HfNb₅ in C2/m, -1% uniaxial strain along [100] / DFT-r2SCAN / largest Hf–ligand distance in the first coordination shell 3.367 Å
monoclinic hafnia in P2₁/c, +2% biaxial strain in the (010) plane / DFT-r2SCAN / largest Hf–ligand distance in the first coordination shell 2.297 Å / εzz (z normal to the (010) plane) -1.719 %
HfMoS₈Sn₂ in C2/m, at 2 GPa / DFT-r2SCAN / largest Hf–ligand distance in the first coordination shell 2.545 Å / relative volume change -4.477 %